Simulation summary

tetragonal In<sub>2</sub>Rh (I4/mcm, No. 140) / r²SCAN / E<sub>form</sub> -0.41 eV/atom